Within v2-sregTM, an ordered W1.5Mo0.5Cr(101) slab (space group P4/mmm, No. 123) (film thickness 11.6 Å) is found to have a density of states within about 0.2 eV of the Fermi energy of 0.888 states/eV per atom.

Within r2SCAN meta-GGA, an iron substitutional on manganese in TiMnCoSn (space group F-43m, No. 216) (1/8 substitution) (remark: doubtful: the moment doesn't fit the electron count, so bands are partly filled on this k-mesh) is found to have a total spin moment per cell of 30.8 μ_B and a maximum site-projected spin moment of 3.615 μ_B.

Co substituting for Cr in WMo3CrC5 (space group Amm2) (1 in 5) was studied in HSE06 hybrid DFT, where its density of states within about 0.4 eV of the Fermi energy equals 0.178 states/eV per atom.

Within r2SCAN meta-GGA, a lead substitutional on aluminum in aluminium antimonide (space group F-43m, No. 216) (1/27 substitution) (remark: doubtful) is found to have a total spin moment per cell of 0.250 μ_B and a maximum site-projected spin moment of 0.020 μ_B.

Within r2SCAN meta-GGA, the (111) surface of Ca6Mg2O (space group Fm-3m) (11.7 Å film) is found to have a mean nearest-neighbour (NN) spacing of 2.700 angstrom, a height difference between the highest and lowest nuclei in the film of 8.694 angstrom and a smallest interatomic separation of 2.436 angstrom.

A tellurium substitutional on titanium in antiferrodistortive strontium titanium oxide (1/8 substitution) was studied in r2SCAN meta-GGA, where its unit-cell parameter a equals 5.558 angstrom, its c lattice constant equals 7.947 angstrom, its avg. dopant–NN distance (6 neighbors) equals 2.101 angstrom and its relative change in volume per atom equals 3.005 %.

Within DFT (PBEsol), 2H-gold (remark: doubtful) is found to have a density of states within about 0.4 eV of the Fermi energy of 0.321 states/eV per atom.

Within r2SCAN+SOC, a Ti3Mo3Ge2Si(10-10) slab (space group P-62m, No. 189) (film thickness 12.0 Å) (remark: doubtful: it includes the strain energy of another functional's geometry) is found to have a surface energy σ of 2.17 J m⁻².

BaCaSnSb2 (space group C2) was studied in HSE06 hybrid DFT, where its computed band-gap energy equals 0.00 eV.

Within DFT-LDA, a neutral antimony monovacancy (site 1 of 4) in ordered Ga0.25Al0.75Sb (space group P3m1, No. 156) (simulation box of 32 atoms) (remark: doubtful: the moment doesn't fit the electron count, so bands are partly filled on this k-mesh) is found to have a total spin moment per cell of 0.663 μ_B and a maximum site-projected spin moment of 0.104 μ_B.

AgAu3Sb (space group C2/c, No. 15) was studied in DFT (PBEsol), where its crystal density equals 14.84 g/cc, its mean nearest-neighbour (NN) spacing equals 2.911 angstrom and its average nearest-neighbor distance around Sb (CN = 12) equals 2.972 angstrom.

The (100) surface of BaZn2Al5 (space group Immm) (4.2 Å film) was studied in HSE06 hybrid DFT (remark: doubtful: it includes the strain energy of another functional's geometry), where its surface energy σ equals 0.73 J m⁻².

a SnGe2SeTe2(010) slab (space group Cm, No. 8) (film thickness 4.2 Å) was studied in optB86b-vdW, where its ionization potential (IP) equals 4.68 eV.

Mg2Y3Au3In (space group Amm2, No. 38) was studied in DFT (PBEsol), where its Debye temperature derived from elastic moduli equals 236.7 K.

Within HSE06 hybrid DFT, a WSTe(001) slab (space group F-43m, No. 216) (film thickness 10.2 Å) (remark: doubtful: it includes the strain energy of another functional's geometry) is found to have a surface energy σ of 0.36 J m⁻².

Within r2SCAN+D3(BJ), a 2D sheet of Bi3InSb2Te9 (space group Cm, No. 8) (2 ML) is found to have a CBM effective mass of 0.52 m_0.

TiNb2SiGe5 (space group C2, No. 5) was studied in optB88-vdW, where its computed band-gap energy equals 0.00 eV.

A bismuth substitutional on tin in SnGe5Se5Te (space group P3m1, No. 156) (1/4 substitution) was studied in r2SCAN meta-GGA, where its unit-cell parameter a equals 4.008 angstrom, its c lattice constant equals 21.77 angstrom, its avg. dopant–NN distance (6 neighbors) equals 3.078 angstrom and its relative change in volume per atom equals 0.172 %.

CaLa4Zn5 (space group P4/mmm) was studied in r2SCAN+rVV10, where its density of states within about 0.2 eV of the Fermi energy equals 0.852 states/eV per atom.

NaH3N2C2O3 (space group P21/m, No. 11) was studied in HSE06 hybrid DFT, where its unit-cell parameter a equals 5.018 angstrom, its lattice constant b equals 6.566 angstrom and its c lattice constant equals 7.277 angstrom.

Within MACE-MPA-0 (machine-learned potential), BaSrMgIn (space group F-43m, No. 216) (remark: without LO-TO splitting) is found to have a highest-frequency Γ mode without LO–TO splitting of 143 1/cm.

Within r2SCAN+D3(BJ), K4Zr5O12 (space group P-3m1, No. 164) is found to have a computed max. energy gap near E_F of 3.681 eV and a computed HOMO-LUMO gap of 3.681 eV.

SrZnGa2 (space group Cmcm, No. 63) was studied in PET-OMAD-S (machine-learned potential), where its G_VRH equals 29.67 GPa, its E_VRH equals 74.42 GPa, its polycrystalline Poisson's ratio ν (Hill average) equals 0.254, its longitudinal sound speed in the polycrystalline material equals 3.893 km s⁻¹, its polycrystalline transverse sound velocity equals 2.235 km s⁻¹ and its Debye temperature derived from elastic moduli equals 270.3 K.

Within BEEF-vdW, the (110) surface of Pd5Sn (space group Cmme) (9.1 Å film) is found to have a computed band-gap energy of 0.00 eV.